{"compound": "AlAsGaSb", "space_group": "Pmm2, orthorhombic", "system": "(010) face, 6.3 Å film", "method": "DFT-HSE06", "IP [eV]": 5.1}
{"compound": "ordered Zr0.8Ti0.2N", "space_group": "R-3m, rhombohedral", "system": "substitutional Hf impurity at the Zr site (HfZr) (site 2 of 2), 25% Hf", "method": "revTPSS", "density of states within about 0.4 eV of the Fermi energy [states/eV per atom]": 0.348}
{"compound": "PbTe2Zn", "space_group": "R3m, rhombohedral", "method": "MACE-MPA-0+D3(BJ) (machine-learned potential)", "remark": "without LO-TO splitting", "highest-frequency Γ mode without LO–TO splitting [1/cm]": 188}
{"compound": "Cu2Se2SiTe2Zn", "space_group": "C2, monoclinic", "system": "substitutional Sb impurity at the Te site (SbTe), 1 in 12", "method": "DFT-PBEsol", "energy of substitution [eV]": 0.9}
{"compound": "P2Rh5SnY", "space_group": "P4/mmm, tetragonal", "system": "neutral P vacancy (VP), 36-atom cell", "method": "DFT-r2SCAN", "density of states within about 0.4 eV of the Fermi energy [states/eV per atom]": 0.505}
{"compound": "Br2Cs2I4Ta", "space_group": "C2/m, monoclinic", "system": "(110) face, 12.9 Å film", "method": "DFT-PBEsol", "work function Φ [eV]": 3.8}
{"compound": "PdTe4", "space_group": "P-1, triclinic", "method": "r2SCAN+D3(BJ)", "density of states within about 0.4 eV of the Fermi energy [states/eV per atom]": 0.514}
{"compound": "In4IrSr", "space_group": "Pmma, orthorhombic", "system": "substitutional Zn impurity at the In site (ZnIn) (next to 2 Ir), 1 in 16", "method": "optB88-vdW", "density of states within about 0.4 eV of the Fermi energy [states/eV per atom]": 0.365}